DFT results

NaTmF4 in P3 by HSE06 (remark: 4f levels left out) => calculated smallest direct band-gap energy E_g,dir 9.97 eV